## Pt(111)/w-Al0.67Sc0.33N(0001)/Pt(111) capacitor in short circuit, 8 cation planes thick, ordered alloy with zigzag chains of the rarer cation, fcc Pt strained to fit the film, abrupt single-domain model, with Hf in place of all the outermost cations at its top interface, polarized away from the top interface, at the interface that the polarization points away from
r2SCAN+rVV10 results
remark: not checked against measurements; the film reconstructed here
areal density of contacts from the film's Hf to the electrode's Pt: 10.9 per nm²
shortest length of contacts from the film's Hf to the electrode's Pt: 2.79 Å
mean length of contacts from the film's Hf to the electrode's Pt: 2.83 Å